First-principles data

Within HSE06 hybrid DFT, Sr₂CoO₃Cl in I4mm, no. 107 is found to have an E_form of -2.29 eV atom⁻¹.
Within r2SCAN+rVV10, Y₂Te₃ in C2/m, no. 12 is found to have an E_form of -1.55 eV atom⁻¹.
Ag₂BaGeS₄ in I-42m, no. 121 was studied in HSE06 hybrid DFT, where its E_form equals -0.91 eV atom⁻¹.
NaBi₃O₄Cl₂ in Amm2, no. 38 was studied in r2SCANh, where its E_form equals -1.50 eV atom⁻¹.